First-principles data

Within GGA-PBEsol, LaScO3 (lanthanum scandium oxide) [#156] (using the LaLuO3 cell parameters) is found to have a mean distance between the scandium site and the 4 closest atoms of 2.114 Å.
Within GGA-PBE, RbF [F-43m] is found to have a GH of 2.87 GPa, an isotropic Young's modulus in the Voigt–Reuss–Hill (VRH) scheme of 8.17 GPa, a total energy with respect to the NaCl-type structure of 74.16 meV per atom and a Voigt-Reuss-Hill Poisson ratio ν_VRH of 0.423. Experiment gives RbF (NaCl structure, Fm-3m) a Young's modulus of 33.35 GPa (polycrystal, 298 K, Voigt-Reuss-Hill average of single-crystal constants, from single-crystal elastic constants). Experiment gives RbF (rock salt, Fm-3m) a Poisson's ratio of 0.299 (295 K, Hill average of single-crystal constants, ultrasonic pulse). Experiment gives RbF (rocksalt, Fm-3m) a shear modulus of 13 GPa.
Cs3CoF6 [#225] was studied in r2SCAN+rVV10 (remark: not the ground state), where its largest local magnetic moment (spin contribution) equals 3.101 μB.
Within GGA-PBE, MoTa2 [P-3m1] is found to have a K0 of 218 GPa.
Within r²SCAN, GaAlP2 [#156] (P = 6 GPa) is found to have an atomic volume of 19.2 Å³/atom.
MgZn2S3 [P3m1] was studied in GGA-PBEsol, where its harmonic mean of the directional hole effective masses equals 0.519 m_e.
NbTaSi2 [#25] (P = 2.5 GPa) was studied in r²SCAN, where its near-Fermi-level density of states (DOS, window half-width ≈ 0.4 eV) equals 0.435 states/eV per atom.
Within MACE-MPA-0 (machine-learned potential), a freestanding sheet of InBiPBr (biaxial strain ε∥ = +1%) (remark: without LO-TO splitting) is found to have a highest phonon wavenumber at q = 0 (without LO–TO splitting) of 212 cm^-1.
tetragonal perovskite PbVO3 (collinear AFM, moments changing sign from one (110) plane to the next) was studied in GGA-PBEsol, where its mass per unit volume equals 7.658 g/cc and its avg. NN distance rNN equals 1.928 Å.
TaW2MoS8 [P3m1] (+3% uniaxial strain along [1-100]) was studied in r2SCAN+D3(BJ), where its atomic volume equals 18.6 Å³/atom.
Within LDA, SnPt2S3Se3 [#156] (remark: doubtful: the gap is so narrow that the bands may be crossed or inverted) is found to have a calculated direct band gap of 0.739 eV.
B2 TiRu was studied in GGA-PBEsol (remark: without LO-TO splitting), where its highest phonon wavenumber at q = 0 (without LO–TO splitting) equals 231 cm^-1.